Simulation summary

Compound	Symmetry	Case	Theory	Result
ordered Mg4.5Hg0.5Al2Se8	P-3m1, No. 164	-	r2SCAN	density 4.39 g/cc; decomposition energy (negative if stable) 43 meV/atom; cohesive energy 3.57 eV/atom
NaBC	Cmce	-	r2SCAN	density 2.47 g/cc; decomposition energy (negative if stable) 84 meV/atom; cohesive energy 5.02 eV/atom
LiMg2Hf2TaN6	Fddd, No. 70	-	PBEsol	density 8.77 g/cc; decomposition energy (negative if stable) 13 meV/atom
Zr3Co34Ga33 intermetallic	P4/m, No. 83	-	r2SCAN	density 8.94 g/cc; decomposition energy (negative if stable) 49 meV/atom; cohesive energy 4.07 eV/atom; DOS(EF) 0.29 per eV per atom
NaSrSc2Zn6 intermetallic	R3m, No. 160	-	r2SCAN+rVV10	density 4.46 g/cc; decomposition energy (negative if stable) 73 meV/atom; cohesive energy 2.43 eV/atom; DOS(EF) 0.56 per eV per atom
Ca3Hf5C5O3	P4/mmm, No. 123	-	r2SCAN	density 8.99 g/cc; decomposition energy (negative if stable) 73 meV/atom; cohesive energy 7.10 eV/atom; DOS(EF) 0.08 per eV per atom
cesium platinum germanide (Cs2PtGe3)	P6_3/mcm, No. 193	NSP calculation	r2SCAN+rVV10	density 5.82 g/cc; cohesive energy 3.60 eV/atom
Cs3CuU4V4O24	P1, No. 1	-	r2SCAN	density 5.29 g/cc; cohesive energy 6.01 eV/atom
Lu2Fe3O7	Pnnm	-	r2SCAN	density 7.26 g/cc; decomposition energy (negative if stable) 37 meV/atom; cohesive energy 6.07 eV/atom
copper beryllium boride (Cu2Be3B)	R-3m, No. 166	-	PBEsol	density 5.54 g/cc; decomposition energy (negative if stable) 84 meV/atom; DOS(EF) 0.16 per eV per atom
SrZn15SeS15	Pc	-	r2SCANh	density 4.14 g/cc
magnesium osmium oxide (Mg3Os2O8)	C2/m, No. 12	-	r2SCAN	density 6.78 g/cc; decomposition energy (negative if stable) 30 meV/atom; cohesive energy 5.37 eV/atom
ordered Sn0.125Ge0.875	P6_3mc, No. 186	-	r2SCAN	density 5.35 g/cc; decomposition energy (negative if stable) 40 meV/atom; cohesive energy 3.75 eV/atom
Ta8Ni23 intermetallic	P4/mmm, No. 123	NSP calculation	r2SCAN	density 12.22 g/cc; cohesive energy 5.80 eV/atom; DOS(EF) 0.379 per eV per atom
pyrochlore Dy2Ru2O7	-	-	r2SCAN	density 8.15 g/cc; decomposition energy (negative if stable) -18 meV/atom
PdSbAs	P2_13, No. 198	-	r2SCAN+rVV10	density 8.23 g/cc; decomposition energy (negative if stable) 10 meV/atom; cohesive energy 3.78 eV/atom; DOS(EF) 0.24 per eV per atom